[LAK on r2SCAN geometries] amorphous In-Ga mixed oxide with a molar In-to-Ga ratio of 1:5, Ga atom (bonded to 5 O; 3.56 Å from the defect) at an O vacancy holding two H (charge 0; as two H on metals; the missing O was bonded to 3 Ga; nearest metals Ga at 1.9 Å, Ga at 1.9 Å, Ga at 2.1 Å, Ga at 3.1 Å and Ga at 3.6 Å) (remark: such values missed their lab check; a learned potential made the glass): quadrupole coupling C_Q of ⁷¹Ga = 23.1 MHz
[HSE06 on r2SCAN geometries] amorphous Ga-Zn mixed oxide with a molar Ga-to-Zn ratio of 5:1, Ga atom (bonded to 4 O; 2.87 Å from the defect) at an O vacancy holding one H (charge -1; as H on metal; the missing O was bonded to 3 Ga; nearest metals Ga at 1.6 Å, Ga at 1.7 Å, Ga at 2.2 Å, Ga at 3.2 Å and Ga at 3.3 Å) (remark: such values missed their lab check; a learned potential made the glass; metals trap two of the electrons): quadrupole coupling C_Q of ⁷¹Ga = 23.0 MHz
[LAK on r2SCAN geometries] a-Ga₂O₃, Ga atom (neighbours O at 1.85, 1.88, 1.96, 2.01 and 2.17 Å; nearest metal Ga at 3.03 Å; 1.77 Å from the defect) at an O vacancy (charge +2; the missing O was bonded to 3 Ga; nearest metals Ga at 1.8 Å, Ga at 2.5 Å, Ga at 2.5 Å, Ga at 2.5 Å and Ga at 3.1 Å) (remark: such values missed their lab check; a learned potential made the glass; includes a lasting rearrangement of the glass): quadrupole coupling C_Q of ⁷¹Ga = -17.6 MHz, field-gradient asymmetry η = 0.77